DFT results

We ran PBEsol ΔSCF on r²SCAN+rVV10 geometries on a surface Al atom (bonded to 9 Al, and to O of the adsorbate; 0.1 Å above the adsorbate-free surface's top heavy atom; one of 3 alike) beside reacted N2O (split into N2 (with no bond to the surface) and O (on Al)) on bare Al(111) (coverage 0.91 per nm²) (remark: its lab check passed, but had no case like this; other products may be lower) and found that its binding energy of the Al 2p3/2 photoemission line (zero at the Fermi level, calibrated using one measured line) is 73.12 eV and its Al 2p3/2 BE shift from the substrate signal is 0.48 eV.
We ran HSE06 ΔSCF on r²SCAN+rVV10 geometries on a surface Al atom (bonded to 5 O, and to O of the adsorbate; 1.9 Å below the adsorbate-free surface's top heavy atom) beside intact adsorbed Hf(OEt)4 on amorphous Al2O3 with 7.2 OH groups/nm² (adsorbed at a surface density of 0.45 × 10¹⁴ per cm²) (remark: its lab check passed, but had no case like this; one small patch, and a learned potential made the glass; the surface is metastable, as it has a lower form; its calibration, in a metal, may not carry over; a bond of the surface opens) and found that its Al 2p3/2 binding energy (referenced to the vacuum level of the adsorbate-free surface, calibrated to one measured line) is 79.34 eV.